DFT results

| crystal | symmetry | system | theory | magnetic moment [μB per atom] |
|---|---|---|---|---|
| C1 Rb2 S1 V1 | P$\bar{6}$m2, No. 187 | - | DFT-PBEsol | 0.31 |
| Mo1 S1 Se3 V1 | P3m1, No. 156 | +2% biaxial strain in the (0001) plane | r²SCAN+rVV10 | 0.17 |